First-principles data

At the DFT (LDA) level, Zr3S5Te (P3m1) shows a DOS within ~0.2 eV of EF of 0.219 states/eV per atom.
At the r2SCAN-L level, Y2ZnAl (Amm2) shows a DOS within ~0.2 eV of EF of 1.002 states/eV per atom and a Fermi-surface average of vF of 2.647 10⁵ m/s.